MoCo2Pt [I-4m2], (100) surface, 5.5 Å film by DFT (PBEsol) → calculated energy gap 0.00 eV